Calculated properties

monoclinic ordered Sb2Se1.5Te1.5 (C2/m), (010)-oriented surface, 4.1-Å-thick slab by WC -> VBM depth below vacuum 4.63 eV
WTiN2 (P-3m1), (10-10) surface, 9.9 Å film by PBE -> density of states within about 0.2 eV of the Fermi energy 0.373 states/eV per atom
ZrSn2Se6 (C2/m), sheet, 2 layers by r2SCAN+rVV10 -> electron affinity χ 5.71 eV
InGaAsSb (R3m), neutral Sb vacancy, 28-atom cell by PBE -> average nearest-neighbor outward relaxation at the defect site -0.134 angstrom, maximum displacement of a host atom from its unrelaxed position 0.893 angstrom
ScNiSi (Pnma), (010) surface, 8.0 Å film by PBE (remark: doubtful) -> density of states within about 0.2 eV of the Fermi energy 0.347 states/eV per atom
tetragonal ordered RuGe0.5Si0.5 (P4/mmm), (110)-oriented surface, 6.3-Å-thick slab by r²SCAN -> workfunction 4.79 eV
gamma-CuBr, (110)-oriented surface, 10.1-Å-thick slab by CHGNet 0.3.0 (machine-learned potential) -> surface formation energy 0.03 J/m2
trigonal MoSeTe (P-3m1), 2D sheet, 1 monolayer by r²SCAN (remark: doubtful) -> electron affinity χ 4.29 eV